At the rev-vdW-DF2 level, a bilayer of GaSe-type GaInSe2 (Se-Ga-In-Se from the bottom) on ZrSe2 in AbC BaaB stacking (sites lettered from the bottom, anions in capitals, strained to a common lattice) (remark: not checked against measurements) shows a Δφ (electrostatic potential in vacuum, above minus below) of -299.8 mV, an interlayer shear mode frequency in the rigid-layer approximation of 11.4 cm⁻¹ and an ω_LBM (rigid layers) of 26.8 cm⁻¹.